Computed values

Ag2CdGa4Se8 [P2] was studied in r²SCAN+rVV10, where its net spin moment equals 0.0 μB/atom.
Within r²SCAN+rVV10, Ac2RuGa [Amm2, #38] is found to have a net spin moment of 0.0 μB/atom.
kyawthuite (BiSbO4) [C2/c] was studied in r²SCAN+rVV10, where its net spin moment equals 0.0 μB/atom.
Cs2Pd3Hg4Tl [R-3m, #166] was studied in r2SCAN, where its net spin moment equals 0.0 μB/atom.
LuSBr [Pmmn, #59] was studied in r²SCAN+D4, where its net spin moment equals 0.0 μB/atom.
PbTiO3 [P4mm, #99] was studied in LDA, where its net spin moment equals 0.0 μB/atom.
Within r2SCAN, Na3ScV2O8 [P-3m1] is found to have a net spin moment of 0.0 μB/atom.
Ca2BiI [Fd-3m, #227] was studied in r2SCAN, where its net spin moment equals 0.0 μB/atom.
Within r2SCAN, Li2CaO2 [P-3m1] is found to have a net spin moment of 0.0 μB/atom.
Tm2Sn2O7 [Fd-3m] was studied in r2SCAN (remark: 4f moments left out), where its net spin moment equals 0.0 μB/atom.
Within PBE, CuAl2-type AgIn2 is found to have a net spin moment of 0.0 μB/atom.
Within r2SCAN, LaAu [Cmcm, #63] is found to have a net spin moment of 0.0 μB/atom.